Computed values

r2SCAN gives rhombohedral Sr3Lu4O9 [No. 146] (at a temperature of 600 K) a lattice thermal conductivity κL of 2.2 W/(m K), a lattice thermal conductivity κl in the absence of isotopic disorder of 2.2 W/(m K), a κph with boundary scattering for 100 nm grains of 1.8 W/(m K), a lattice contribution to the thermal diffusivity of 0.87 mm²/s, a ρc_v of 2.58 MJ/(m³ K) and a heat-capacity-weighted anharmonic linewidth-to-frequency ratio in percent of 7.1.